[DFT-LDA] ScYN₂ (C2/m, monoclinic): formation energy = -2.23 eV per atom
[GGA-PBEsol] MgZn5O6 (Cm), -2.25% biaxial strain in the (001) plane: volume = 11.6 Å³ per atom
[SevenNet-l3i5 (machine-learned potential)] Sr₂TaSnO₆ (C2/m, monoclinic): bulk modulus = 116 GPa
[GGA-PBEsol] Ni₃Cu₃Sn₂ (Amm2, orthorhombic), (001) plane strained biaxially by +1.5%, remaining dimensions unchanged: mean distance to the nearest neighbour = 2.557 Å, shortest distance from Sn to its first shell of neighbours = 2.636 Å, longest distance from Sn to its first shell of neighbours = 2.742 Å
[PBE+D3(BJ)] Al₂GaSb₂As (P3m1, trigonal): volume = 27.2 Å³ per atom
[MACE-MPA-0 (machine-learned potential)] Zr₂Cu (I4/mcm, tetragonal) (remark: without LO-TO splitting): highest zone-center phonon = 184 cm⁻¹
[LAK] CoFe (Cmmm, orthorhombic), uniaxial strain ε = +4.5% along [100]: density of states within about 0.2 eV of the Fermi level = 0.455 states/eV per atom, mean Fermi velocity = 6.095 10⁵ m/s, spin polarisation near the Fermi level = -48.17 %, largest spin moment on one atom = 2.871 μB; vs measured: unstrained Fe0.5Co0.5 (B2, Pm-3m): ordered moment 3 μB (for Fe, ordered alloy, approximate value, polarised neutron diffraction)
[rSCAN] zinc-blende ZnS (F-43m, cubic), uniaxial strain ε = -1% along [111]: calculated band gap = 2.68 eV; vs measured: unstrained ZnS (zincblende, F-43m): band gap 3.54 eV (300 K, direct)
[EAM (force field)] PdNi₂ (I4/mmm, tetragonal): elastic constant C44 = 82.38 GPa, Poisson's ratio (Hill average) = 0.340, longitudinal speed of sound in a polycrystal = 4.721 km/s, transverse speed of sound in a polycrystal = 2.326 km/s, elastic Debye temperature = 336.1 K
[PET-OMat-S (machine-learned potential)] Li₂AgCd (F-43m, cubic): lowest optical phonon at the zone centre (negative if imaginary) = 112.4 cm⁻¹
[GGA-PBEsol] B8 BaO, uniaxial strain ε = -1.6% along [1-100]: lattice constant a = 3.710 Å, lattice constant c = 6.547 Å, density = 6.445 g/cm³, mean distance to the nearest neighbour = 2.685 Å, shortest distance from Ba to its first shell of neighbours = 2.685 Å, longest distance from Ba to its first shell of neighbours = 2.717 Å; vs measured: unstrained BaO (Fm-3m): density 5.992 g/cm³
[GGA-PBE] ordered Hf₀.₅Ti₀.₅O₂ (I-4m2, tetragonal), (001) plane strained biaxially by +1.5%, remaining dimensions unchanged: lowest optical phonon at the zone centre (negative if imaginary) = -204.7 cm⁻¹, mean electronic relative permittivity = 5.433, long-wavelength refractive index (mean over directions) = 2.331, birefringence (extraordinary less ordinary index) = -0.137; vs measured: Hf0.5Ti0.5O2 (orthorhombic, Pbcn): refractive index 2.2 (film, at 550 nm, annealed, XPS Hf:Ti 0.38:0.62)
[PET-OMAD-S (machine-learned potential)] Nb5CN4 (R-3m): formation energy = -1.09 eV per atom
[GGA-PBE] rhombohedral BaTiO₃, uniaxial strain ε = +1% along [0001]: lowest optical phonon at the zone centre (negative if imaginary) = 152.8 cm⁻¹, mean electronic relative permittivity = 5.425, long-wavelength refractive index (mean over directions) = 2.329, birefringence (extraordinary less ordinary index) = -0.152; vs measured: unstrained BaTiO3 (P4mm): electronic permittivity 5.4, refractive index 2.365 (at 546 nm); unstrained BaTiO3 (tetragonal, P4mm): size of the birefringence 0.072 (single crystal, at 546.1 nm)
[GGA-PBEsol] BP, sheet: mean in-plane Young's modulus of the sheet = 136.2 N/m
[Stillinger-Weber (force field)] WMoS4, sheet, +3.2% uniaxial strain along a shortest lattice vector, other dimensions held: lowest optical phonon at the zone centre (negative if imaginary) = 141.2 cm⁻¹
[GGA-PBE] Pb₂ZrSnO₆ (Pmm2, orthorhombic), -0.5% (001) biaxial strain: electron effective mass = 0.48 electron masses
[PET-OMAD-S (machine-learned potential)] As (Pm-3m) (remark: doubtful: it includes the strain energy of another functional's geometry): energy relative to the Cmce structure = 43.39 meV/atom
[r2SCAN meta-GGA] Y3PbC (Pm-3m): volume = 23.6 Å³ per atom
[DFT-LDA] CoAl (R-3m, rhombohedral), AFM, alternating (0001) planes (remark: doubtful: it includes the strain energy of another functional's geometry): energy relative to the ferromagnetic start = -1.29 meV per Co atom
[DFT-LDA] bcc Fe (Im-3m), +2% biaxial strain in the (001) plane: magnetic moment = 1.98 μB per atom; vs measured: unstrained Fe (Im-3m): saturation moment per atom 2.22 μB (ground state)
[MACE-MPA-0 (machine-learned potential)] RuMoP (P-62m, hexagonal) (remark: doubtful: it relaxed to a cell whose proportions differ from the given one's by over 8%): formation energy = -0.26 eV per atom
[DFT-LDA] ordered Sn₀.₅Ge₀.₅O (P4/nmm, tetragonal): volume = 14.9 Å³ per atom
[PBE+U] Cs₂CoF₄ (I4/mmm, tetragonal): magnetic moment = 0.43 μB per atom
[DFT-LDA] InAs (P4/mmm, tetragonal): density of states within about 0.2 eV of the Fermi level = 0.515 states/eV per atom, mean Fermi velocity = 10.94 10⁵ m/s
[GGA-PBE] Nb₃WO₈ (P2/m, monoclinic): volume = 11.9 Å³ per atom
[PBE+D3(BJ)] ordered Mg₀.₄Zn₀.₆O (Imm2, orthorhombic), uniaxial [100] strain of +2%, laterally clamped: electron effective mass = 0.24 electron masses
[DFT-LDA] YLuTa₂O₈ (P2, monoclinic): density = 9.068 g/cm³, mean distance to the nearest neighbour = 1.963 Å, lattice constant a = 5.032 Å, lattice constant b = 5.303 Å, lattice constant c = 5.205 Å, β of the conventional cell = 96.34 °
[r2SCAN meta-GGA] ordered Ge₁.₅Si₁.₅N₄ (Pm, monoclinic): calculated band gap = 3.87 eV
[r2SCAN meta-GGA] ordered Si₀.₅Ge₀.₅ (P2₁/m, monoclinic), +1% (001) biaxial strain (remark: doubtful): electron effective mass = 0.26 electron masses
[GGA-PBE] MgSiN2 (P-6m2): density = 3.328 g/cm³, mean distance to the nearest neighbour = 1.968 Å, lattice constant a = 3.408 Å, lattice constant c = 3.988 Å, mean distance from the Si site to its 5 nearest neighbours = 1.978 Å; vs measured: MgSiN2 (Pna21): density 3.12 g/cm³ (X-ray density, X-ray powder diffraction)
[GGA-PBE] TiMoN₂ (P6₃/mmc, hexagonal), -3% (0001) biaxial strain: volume = 9.4 Å³ per atom